DFT results

crystal & case & functional & remark & result \\
\hline
Si₀.₅Ge₀.₅(100)-(2×1) with its dimer atoms each bearing one Cl & etch step (*Ge)(*GeCl)(*Si)SiCl + Cl2(g) → (*Ge)(*GeCl)SiCl2 + *SiCl (Cl2 breaking the Si-Si back bond), surface area of 1.22 nm² per cell & RPBE//r2SCAN+rVV10 & not checked against measurements; one random arrangement of the alloy & adsorption energy before reaction (negative if bound) 0.12 eV; reaction energy (from the separated reactants to the product) -0.43 eV \\
β-Si₃N₄ (0001) surface with NH₂ and NH densities of 6.0 and 6.0 nm⁻², respectively & reaction N-H* + SiMe3(OMe) → N-SiMe3* + MeOH (first ligand exchange), A = 1.50 nm² per surface cell & ωB97M-V//r2SCAN+rVV10 with a CCSD(T) cluster correction & not checked against measurements & adsorption energy before reaction (negative if bound) -0.52 eV; reaction energy (from the separated reactants to the separated products) 0.14 eV; reaction energy (from the separated reactants to the adsorbed products, before desorption) -0.12 eV; desorption energy of the gaseous product 0.25 eV \\
2×1-reconstructed Si(100) with each dimer atom terminated by one H & reaction Si-H* + Ti(NMe2)4 → Si-Ti(NMe2)3* + HNMe2 (ligand exchange on a hydrogen-ended surface), A = 1.18 nm² per surface cell & r2SCAN+rVV10 & not checked against measurements & adsorption energy before reaction (negative if bound) -0.63 eV; reaction energy (from the separated reactants to the separated products) -0.09 eV; reaction energy (from the separated reactants to the adsorbed products, before desorption) -0.33 eV; desorption energy of the gaseous product 0.24 eV \\
bare A face of GaAs(111) reconstructed with 2×2 periodicity & reaction SiH4(g) → SiH3* + H* (dissociative adsorption; SiH3 goes to the As atom and H to the Ga atom) at two bonded surface atoms (bare Ga and bare As), A = 1.66 nm² per surface cell & r2SCAN+rVV10 & not checked against measurements & adsorption energy before reaction (negative if bound) -0.23 eV; reaction energy (from the separated reactants to the product) 0.03 eV \\
hydroxylated (101) surface of α-cristobalite SiO₂, 4.9 OH nm⁻², all single silanols & reaction O-H* + Hf(MeCp)2Me(OMe) → O-Hf(MeCp)2(OMe)* + CH4 (first ligand exchange), A = 1.63 nm² per surface cell & r2SCAN+rVV10 & not checked against measurements & adsorption energy before reaction (negative if bound) -1.20 eV; reaction energy (from the separated reactants to the separated products) -2.55 eV; reaction energy (from the separated reactants to the separated products, at the best site found) -2.66 eV; reaction energy (from the separated reactants to the adsorbed products, before desorption) -2.59 eV; desorption energy of the gaseous product 0.04 eV \\
amorphous Ta2O5 with 4.7 OH per nm² & reaction O-H* + ZrCp(NMe2)3 → O-Zr(C5H5)(NMe2)2* + HNMe2 (first ligand exchange), 1.27 nm² cell & rev-vdW-DF2//r2SCAN+rVV10 & not checked against measurements; one patch of a glass that a learned potential made & adsorption energy before reaction (negative if bound) -1.31 eV; reaction energy (from the separated reactants to the separated products) -1.68 eV; reaction energy (from the separated reactants to the separated products, at the best site found) -1.77 eV; reaction energy (from the separated reactants to the adsorbed products, before desorption) -2.53 eV; desorption energy of the gaseous product 0.85 eV \\
bare (101̄0) face of hexagonal wurtzite ZnO & ligand transfer O* + NbCl5 → O-NbCl4* + Cl*, which hands Cl to a top Zn atom (originally bonded to 3 O), surface area of 1.34 nm² per cell & HSE06-D3(BJ)//r2SCAN+rVV10 & not checked against measurements & adsorption energy before reaction (negative if bound) -4.13 eV; reaction energy (from the separated reactants to the product) -4.35 eV; reaction energy (from the separated reactants to the product, at the best site found) -4.36 eV \\
H-covered Ge(111) & reaction GeH2(g) + H* → GeH3* (insertion in a surface bond) at a surface Ge atom, A = 1.25 nm² per surface cell & ωB97M-V//r2SCAN+rVV10 with a CCSD(T) cluster correction & not checked against measurements & adsorption energy before reaction (negative if bound) -0.63 eV; reaction energy (from the separated reactants to the product) -2.25 eV \\
hydroxylated monoclinic HfO2(-111), with 2.3 terminal OH and 2.3 bridging OH per nm² & reaction OH* + aniline → NHPh* + H2O (surface group's replacement), 1.31 nm² cell & RPBE//r2SCAN+rVV10 & not checked against measurements & adsorption energy before reaction (negative if bound) -0.39 eV; reaction energy (from the separated reactants to the separated products) 0.74 eV; reaction energy (from the separated reactants to the separated products, at the best site found) 1.00 eV; reaction energy (from the separated reactants to the adsorbed products, before desorption) 0.27 eV; desorption energy of the gaseous product 0.47 eV \\
clean AlN(11-20) & reaction Ga(CH3)3(g) → Ga(CH3)2* + CH3* (dissociative adsorption; Ga(CH3)2 goes to the N atom and CH3 to the Al atom) at two bonded surface atoms (bare Al and bare N), 1.07 nm² cell & ωB97M-V//r2SCAN+rVV10 & not checked against measurements & adsorption energy before reaction (negative if bound) -2.32 eV; reaction energy (from the separated reactants to the product, at the best site found) -2.00 eV \\
H-covered 4H-SiC(0001̄) & reaction AlCH3(g) + H* → AlH(CH3)* (insertion in a surface bond) at a surface C atom, A = 0.98 nm² per surface cell & RPBE//r2SCAN+rVV10 & not checked against measurements & adsorption energy before reaction (negative if bound) 0.12 eV; reaction energy (from the separated reactants to the product) -1.05 eV \\
hydroxylated m-ZrO₂(1̄11) with 4.5 bridging OH groups per nm² & reaction (O)2Zr(C5H5)(NMe2)* + H2O → (O)2Zr(C5H5)(OH)* + HNMe2 (co-reactant's ligand exchange; following O-H* + ZrCp(NMe2)3 → O-Zr(C5H5)(NMe2)2* + HNMe2 and then O-H* + O-Zr(C5H5)(NMe2)2* → (O)2Zr(C5H5)(NMe2)* + HNMe2; the grafted Zr is bonded to three O of the surface), A = 1.33 nm² per surface cell & HSE06-D3(BJ)//r2SCAN+rVV10 & not checked against measurements & adsorption energy before reaction (negative if bound) -1.16 eV; reaction energy (from the separated reactants to the separated products) -0.35 eV; reaction energy (from the separated reactants to the separated products, at the best site found) -0.57 eV; reaction energy (from the separated reactants to the adsorbed products, before desorption) -1.73 eV; desorption energy of the gaseous product 1.37 eV \\
WO₃(001) (monoclinic phase, bare surface) & ligand transfer O* + NbF5 → O-NbF4* + F*, which hands F to a top W atom (originally bonded to 5 O), surface area of 1.08 nm² per cell & rev-vdW-DF2//r2SCAN+rVV10 & not checked against measurements & adsorption energy before reaction (negative if bound) -1.26 eV; reaction energy (from the separated reactants to the product, at the best site found) -0.54 eV \\
GaN(101̄0) with coadsorbed NH₂ (one on each surface Ga) and H (one on each surface N) & etch step *Ga + *NH2 + HF(g) → *Ga-F + NH3(g) (HF turning NH2 into NH3), simulation cell of 0.99 nm² & r2SCAN+rVV10 & not checked against measurements & adsorption energy before reaction (negative if bound) -0.66 eV; reaction energy (from the separated reactants to the separated products) -0.94 eV; reaction energy (from the separated reactants to the adsorbed products, before desorption) -1.37 eV; desorption energy of the gaseous product 0.43 eV \\